Computed values

When a C atom (in C2H5S; bonded to 2 H, C and S) of reacted EtSH (split into C2H5S (on N and Si) and H (on Si)) on bare β-Si3N4(0001) (coverage 0.67 per nm²) is calculated with r2SCAN ΔSCF on r2SCAN+rVV10 geometries (remark: its lab check passed, but had no case like this; the surface is metastable, as it has a lower form; other products may be lower), the C 1s core-electron binding energy (CEBE) from the adsorbate-free substrate's vacuum level on a scale anchored to one measured line is 290.93 eV. We ran r2SCAN ΔSCF on r2SCAN+rVV10 geometries on a C atom (bonded to H and 2 C; one of 3 alike) of intact adsorbed pyridine on surface-hydroxylated m-HfO2(-111) (2.3 OH_t and 2.3 OH_br per nm²) (surface concentration Γ = 0.76 nm⁻²) (remark: its lab check passed, but had no case like this) and found that its C 1s core-electron binding energy (CEBE) from the adsorbate-free substrate's vacuum level on a scale anchored to one measured line is 290.78 eV. We ran RPBE ΔSCF on r2SCAN+rVV10 geometries on a C atom (bonded to 3 H and C; C-C 1.50 Å) of intact adsorbed acetylacetone (enol) on bare Rh(111) slab (surface concentration Γ = 1.01 nm⁻²) (remark: its lab check passed, but had no case like this) and found that its binding energy of the C 1s photoemission line (zero at the Fermi level, calibrated using one measured line) is 284.51 eV. When a C atom (in C5HF6O2; bonded to H and 2 C) of reacted hexafluoroacetylacetone (enol) (split into C5HF6O2 (on Zr) and H (on O)) on bare monoclinic ZrO2(-111) (coverage 0.75 per nm²) is calculated with PBEsol ΔSCF on r2SCAN+rVV10 geometries (remark: its lab check passed, but had no case like this; other products may be lower), the C 1s core-electron binding energy (CEBE) from the adsorbate-free substrate's vacuum level on a scale anchored to one measured line is 290.31 eV. When a C atom (bonded to 2 H and 2 C; one of 2 alike) of gaseous (di-sec-butylamino)silane (SiH3(NsBu2)) (isolated molecule) is calculated with HSE06 ΔSCF on r2SCAN+rVV10 geometries, the carbon 1s ionisation energy referred to the vacuum level and calibrated against one measured line is 290.28 eV and the ΔBE(C 1s) vs. gas-phase CH4 (reference C bonded to 4 H) is -0.56 eV. When a C atom (in C2H5Zn; bonded to 3 H and C) of reacted ZnEt2 (split into C2H5Zn (on Mo) and C2H5 (on Mo)) on Mo(110), with half a layer of O in threefold hollows (2×1) (coverage 0.89 per nm²) is calculated with PBEsol ΔSCF on r2SCAN+rVV10 geometries (remark: its lab check passed, but had no case like this; other products may be lower), the binding energy of the C 1s photoemission line (zero at the Fermi level, calibrated using one measured line) is 284.25 eV. We ran r2SCAN ΔSCF on r2SCAN+rVV10 geometries on a C atom (in C14H17Ru; bonded to H, 2 C and Ru, and to Ru of the surface; one of 2 alike) of the adsorbed product of the step Ru(EtCp)2 → C14H17Ru* + H* (Ru(EtCp)2 dissociates at a C-H bond of an ethyl's CH3) on bare Ru(0001) slab (surface concentration Γ = 0.99 nm⁻²) (remark: its lab check passed, but had no case like this; the product may have lower forms) and found that its binding energy of the C 1s photoemission line (zero at the Fermi level, calibrated using one measured line) is 285.10 eV. We ran PBEsol ΔSCF on r2SCAN+rVV10 geometries on a C atom (bonded to 3 H and O) of intact adsorbed MeOH on bare InP(110) (coverage 0.68 per nm²) (remark: its lab check passed, but had no case like this) and found that its C 1s core-electron binding energy (CEBE) from the adsorbate-free substrate's vacuum level on a scale anchored to one measured line is 291.54 eV. When a C atom (bonded to 2 H and 2 C; one of 2 alike) of intact adsorbed BuSH on (111)-oriented CoSi2 with a bare surface ending in the atomic planes Si, Co, Si (surface concentration Γ = 0.91 nm⁻²) is calculated with RPBE ΔSCF on r2SCAN+rVV10 geometries (remark: its lab check passed, but had no case like this; the hole is probably overscreened in this small cell), the binding energy of the C 1s photoemission line (zero at the Fermi level, calibrated using one measured line) is 284.83 eV. We ran r2SCAN ΔSCF on r2SCAN+rVV10 geometries on a C atom (bonded to 3 H and Si; one of 8 alike) of gaseous octamethylcyclotetrasiloxane (OMCTS) (molecule in isolation) and found that its carbon 1s ionisation energy referred to the vacuum level and calibrated against one measured line is 289.77 eV, its ΔBE(C 1s) vs. gas-phase CH4 (reference C bonded to 4 H) is -1.07 eV, its ΔBE_initial(C 1s) vs. C bonded to 4 H in CH4(g) is -0.19 eV and its final-state contribution to the C 1s core-level shift relative to C bonded to 4 H in gas-phase CH4 is -0.88 eV. When a C atom (bonded to N and 3 C; one of 2 alike) of gaseous bis(tert-butylimido)bis(dimethylamido)molybdenum (Mo(NtBu)2(NMe2)2) (molecule in isolation) is calculated with r2SCAN ΔSCF on r2SCAN+rVV10 geometries (remark: its lab check passed, but lacked some of these elements), the carbon 1s ionisation energy referred to the vacuum level and calibrated against one measured line is 290.99 eV, the ΔBE(C 1s) vs. gas-phase CH4 (reference C bonded to 4 H) is 0.15 eV, the ΔBE_initial(C 1s) vs. C bonded to 4 H in CH4(g) is 1.74 eV and the final-state contribution to the C 1s core-level shift relative to C bonded to 4 H in gas-phase CH4 is -1.59 eV. We ran PBEsol ΔSCF on r2SCAN+rVV10 geometries on a C atom (in C2H5; bonded to 3 H and C) of reacted C2H4 (turned into C2H5 (with H from the slab, on Si)) on H:Si0.5Ge0.5(100)-(2×1) with both atoms of every dimer singly H-terminated (surface concentration Γ = 0.82 nm⁻²) (remark: one random arrangement of the alloy; other products may be lower) and found that its C 1s core-electron binding energy (CEBE) from the adsorbate-free substrate's vacuum level on a scale anchored to one measured line is 289.39 eV.